With RPBE, we obtain for Cu substituting for Al at the Σ3 (111)[1-10] symmetric tilt grain boundary in CsCl-type IrAl (one solute atom per 0.62 nm²) (remark: not checked against measurements) a segregation energy from a substitutional site in bulk IrAl (negative if bound) (most stable site) of 0.61 eV.